First-principles data

Formula; Space group; Case; Functional; Remark; Result
InGaZnO4 in the amorphous state; -; "O atom (of a hydroxyl; neighbours Ga at 2.02 Å (which has 5 O), Zn at 2.02 Å (5 O), Ga at 2.08 Å (5 O); H at 0.970 Å; 0.97 Å from the defect) at interstitial H (charge +1; as a hydroxyl; nearest metals Ga at 2.4 Å, Ga at 2.7 Å, Zn at 2.7 Å, Ga at 2.8 Å and Ga at 3.2 Å)"; DFT (r2SCAN); "such values missed their lab check; a learned potential made the glass; includes a lasting rearrangement of the glass"; "C_Q (e²qQ/h) of ¹⁷O -6.32 MHz; η_Q 0.10"
non-crystalline In-Zn oxide of metal composition In:Zn = 1:1; -; Zn atom (bonded to 4 O at 1.93 to 2.02 Å) (the lower in coupling of 2 such), non-defective cell, melt-quench realization 1; r²SCAN with semicore states; "such values missed their lab check; a learned potential made the glass"; ⁶⁷Zn quadrupole coupling C_Q (eQV_zz/h) -16.3 MHz
the reaction cyclo[C(CH2CH2)CHCHCHCH]* + O* → cyclo[C(CHCH2)CHCHCHCH]* + OH* on Mo(110); -; -; r²SCAN+rVV10//rev-vdW-DF2; not checked against measurements; ΔE_rxn (species adsorbed separately) 0.18 eV
monoclinic HfO2; P21/c; N_O-H_i pair, charge +1, spin 1/2, on the O site with 3 Hf at a mean 2.08 Å, about C1 symmetry, nucleus: O with 3 Hf at 2.05 to 2.14 Å, 2.7 Å from the atom with the most spin; PBEsol on HSE06 geometries; this charge is never the stable one; "isotropic ¹⁷O hyperfine constant A_iso -4.65 MHz; anisotropic ¹⁷O hyperfine coupling constant b (A∥ = a + 2b) -6.99 MHz; ¹⁷O C_Q 1.35 MHz; Voronoi spin population of the atom 0.043 electrons"
antipolar orthorhombic Pbca HfO2 with a silicon cation fraction of 6.25%; -; ε_xx = ε_yy = +2% referred to the polar phase's (111) plane, this phase's own lowest-energy orientation, one SQS realization, Hf30Si2O64; r²SCAN+rVV10; -; "effective coordination number of silicon 4.3; mean bond length of silicon atoms 1.727 Å; effective coordination number of hafnium 6.7; mean bond length of hafnium atoms 2.144 Å; effective coordination number of oxygen 3.1; mean bond length of oxygen atoms 2.092 Å"
low quartz (SiO2); -; P_Si-v_O pair, μ_tot(q = +3) = 0 μB, μ_tot(q = +2) = 1 μB, q = +3 in a metastable atomic configuration; DFT (r2SCAN); "the pair isn't bound at some charges; an unsure charge correction; one charge would lose its carrier to a band; such values missed their lab check"; "ħΩ (charge +3, +3/+2 configuration coordinate) 32 meV; reorganisation energy λ for q = +2, starting at the q = +3 equilibrium geometry 3.17 eV; Huang–Rhys factor S for relaxation in charge state +2 from the geometry of charge state +3 64; ħΩ (charge +2, +3/+2 configuration coordinate) 46 meV"
the gas-phase dissociative ionization e⁻ + Mo(NCMe)2 → Mo(NCMe)⁺ (rearranged) + MeCN + 2 e⁻; -; NCMe: acetonitrile; B2GP-PLYP-D3(BJ)//ωB97X-D3(BJ); not checked against measurements; thermochemical threshold E_th(0 K) 5.98 eV
phosphorus-doped 4H-SiC (P6_3mc) with [P_Si] = 7.6×10²⁰ cm⁻³ (1.56% of that sublattice); -; periodic array of neutral dopants, site beside 4 C (quasi-cubic), at the undoped r2SCAN lattice, site symmetry 3m; DFT (r2SCAN); "the same calculation in HSE06 missed its lab check; another form is close in energy, and other methods may prefer it"; SOC-induced change in the optical effective mass (undoped host, rigid-band approximation, same electron concentration) 0.0 %
gas-phase reaction ReCp(CO)2(NH3) → ReCp(CO)(NH3) + CO; -; -; CCSD(T)//PBE0-D3(BJ); not checked against measurements; bond dissociation enthalpy at 298 K 252.7 kJ/mol
the reaction Si(CH3)(N(C(CH3)(NCH3))(CH3))* → SiN(C(CH3)(NCH3))(CH3)* + CH3* on Ir(111); -; -; harmonic transition-state theory on optB88-vdW//rev-vdW-DF2; the same calculation in rev-vdW-DF2 missed its lab check on barriers; "decadic logarithm of the forward rate coefficient in s⁻¹ at 200 °C -3.5; decadic logarithm of the forward rate coefficient in s⁻¹ at 300 °C -0.5; decadic logarithm of the forward rate coefficient in s⁻¹ at 400 °C 1.5; log10 of the site-normalized backward rate constant in s⁻¹ at unit coverages, 300 °C 4.3"
a-In–Ga–Zn–O with cation ratio In:Ga:Zn = 5:1:6; -; "O atom (bonded to 2 In and 2 Zn; 3.67 Å from the defect) at interstitial H (charge -1; as a hydroxyl; nearest metals Zn at 2.1 Å, In at 2.4 Å, Zn at 2.5 Å, Zn at 2.6 Å and Zn at 2.9 Å)"; HSE06 on r²SCAN geometries; "such values missed their lab check; a learned potential made the glass; the structure isn't a minimum in HSE06; it may ionize in a larger cell; metals trap two of the electrons, and in HSE06 such forms are almost never as stable as charge +1; includes a lasting rearrangement of the glass"; C_Q (e²qQ/h) of ¹⁷O 2.42 MHz
H-terminated 4H-SiC(0001) (one H per surface Si atom); -; etch step (*C)3SiH + HF(g) + H2O(g) → (*C)3SiF + H2(g) + H2O(g) (HF replacing H, with H2O as the proton's relay), 0.98 nm² surface cell; HSE06-D3(BJ)//r²SCAN+rVV10; "r2SCAN+rVV10 missed its lab check on barriers; on the hexagonally stacked one of this polytype's two terraces"; "forward barrier from the adsorbed state 1.51 eV; transition-state energy relative to the separated reactants 0.87 eV; activation energy of the reverse reaction starting from the adsorbed products 2.32 eV"
diamond cubic Si; Fd-3m; Sb_Si-Zn_Si pair, charge 0, spin 1/2, about Cs symmetry, nucleus: Sb with 3 Si at 2.54 Å and 1 Zn at 2.57 Å, part of the defect, 3.91 Å from the atom with the most spin; hybrid DFT (HSE06); "probably depends on the cell's size; the isotropic part lacks core polarization"; "¹²¹Sb isotropic hyperfine parameter a -58.0 MHz; anisotropic ¹²¹Sb hyperfine constant b (A∥ = a + 2b) 4.63 MHz"
gas-phase reaction Sc(Me-amd)3 → Sc(CH3NC(CH3)NCH2)(Me-amd) + HMe-amd; -; HMe-amd: N,N'-dimethylacetamidine, Me-amd: N,N'-dimethylacetamidinate; transition-state theory on ωB97M(2)//PBE0-D3(BJ) with Lindemann falloff; "the same calculation in ωB97M-V missed its lab check on main-group rates; the saddle lies below the separated products; a bond opens before this saddle, over an unknown barrier"; log10(k_max / s⁻¹) at 300 °C in 100 Pa N2, with k_max an upper bound on the rate constant -9.5
gaseous TeCl(NEtMe); -; name: chloro(ethylmethylamido)tellurium; ωB97X-D3(BJ); -; "Te partial atomic charge (Hirshfeld) 0.24 e; Cl partial atomic charge (Hirshfeld) -0.21 e; Hirshfeld group charge of the methylethylamido (NMeEt) ligand -0.03 e"
non-crystalline Ga-Zn oxide of metal composition Ga:Zn = 1:2; -; metal with the most spin at an O vacancy (charge +1); LAK on r²SCAN geometries; "not checked against measurements; a learned potential made the glass; the isotropic part lacks core polarization; such forms are almost never the stable ones; some sites may ionize in a larger cell"; "isotropic ⁶⁹Ga hyperfine coupling (mean over 18 sites where that is Ga) 1763 MHz; isotropic ⁶⁹Ga hyperfine coupling (lowest of 18 sites where that is Ga) 842 MHz; isotropic ⁶⁹Ga hyperfine coupling (highest of 18 sites where that is Ga) 3832 MHz; scatter (1σ) of the isotropic ⁶⁹Ga hyperfine coupling (over 18 sites where that is Ga) 694 MHz; isotropic ⁶⁹Ga hyperfine coupling (mean over the 13 sites where it's bonded to 3 O) 1731 MHz; isotropic ⁶⁹Ga hyperfine coupling (mean over the 5 sites where it's bonded to 4 O) 1847 MHz"
TiF4 adsorbed on bare Ge(100), with buckled dimers (p(2×2)); -; coverage 0.78 per nm², intact; rev-vdW-DF2//r²SCAN+rVV10; the same calculation in r2SCAN+rVV10 missed its lab check; adsorption energy (negative if bound) -0.35 eV
aqueous cleavage of the Sn-O bond of Sn(CH3)(OH)2-OSn(OH)2CH3 (a cluster model of a tin-oxo resist) by HF2⁻; -; explicit solvation by 3 further H2O, 1 mol dm⁻³ etchant, mechanism in which the metal first coordinates the new ligand; ωB97M-V/SMD//B3LYP-D4; "this method missed its lab check; includes the metal's uptake of water; the metal may hold too few waters; forms with a further bridge, which can be much lower, were left out"; "electronic energy of the third intermediate relative to the separated reactants (with the bond whole and a new group other than water on the metal) -133.0 kJ/mol; TS4 electronic energy relative to infinitely separated reactants (Sn-O bond scission) -93.5 kJ/mol; electronic energy ΔE of the product complex referenced to the free reactants -119.7 kJ/mol"
cyclo[C(C(CH2)(CH3))CHCHC(CH2)CHCH]* + O* → cyclo[C(C(CH)(CH3))CHCHC(CH2)CHCH]* + OH* on Ru(0001); -; -; r²SCAN+rVV10//rev-vdW-DF2; not checked against measurements; ΔE_rxn (species adsorbed separately) 0.56 eV
zinc-blende GaSb; F-43m; interstitial F, in the growth that favours it most, with chemical potentials relative to the elements of -3.79 eV for F; r²SCAN+rVV10 with HSE06 band edges; "an unsure finite-size correction; a lower state may be missing; not checked against measurements"; "ΔE_f(q = +1) with the Fermi energy at the VBM 1.43 eV; ΔE_f(q = -1) with the Fermi energy at the VBM 1.69 eV; formation energy with the Fermi level at midgap 1.25 eV"
gas-phase dissociative ionization e⁻ + SnMeCl2 → SnCl2 + CH3⁺ + 2 e⁻; -; -; CCSD(T)//ωB97X-D3(BJ); not checked against measurements; thermochemical threshold E_th(0 K) 10.73 eV
Rh3LaSi2; Imma; after r2SCAN structural relaxation, unit cell with c < a < b; PBEsol + Boltzmann transport with a constant mean free path; "the same calculation in r2SCAN missed its lab check; so anisotropic that a polycrystal's value can lie far from the mean"; "apparent carrier density 1/(e·abs(⟨R_H⟩)) at 295 K 0.308 ×10²² cm⁻³; Hall mobility per nm of mean free path at 295 K 5.21 cm²/(V s)"
[Ni(C3H4N2)(H2O)5]²⁺ in aqueous solution; -; "octahedral, triplet, ligand bound by 1 ring N, protonated at ring N; ligand, in any protonation state: pyrazole"; ωB97M-V/SMD//B3LYP-D4 with 12 explicit outer waters; -; summed IAO partial charge of the outer waters 0.52 e
tungsten-doped β-Ga2O3 (C2/m) at a doping level of 9.5×10²⁰ cm⁻³ (2.5% of the gallium sites); -; periodic array of neutral dopants, site beside 6 O, at the undoped r2SCAN lattice, site symmetry m; DFT (r2SCAN); not checked against measurements; "mean W nearest-neighbour bond length 2.095 Å; shortest nearest-neighbour bond length at the tungsten atom 2.062 Å; largest distance from W to a nearest neighbor 2.134 Å; distance of W from the ideal lattice position 0.03 Å; magnetic moment per impurity atom 2.92 μ_B; mean bond distance between the atom to be replaced and its first neighbours in the perfect host crystal 1.998 Å"